{"compound": "Li2SeO4·H2O", "space_group": "P21", "method": "G0W0 with the Bethe-Salpeter equation (from r²SCAN)", "calculated optical gap by G0W0 and the Bethe-Salpeter equation [eV]": 6.10, "energy of the lowest direct exciton by G0W0 and the Bethe-Salpeter equation [eV]": 6.15, "calculated binding energy of the exciton that the optical gap counts [eV]": 2.20}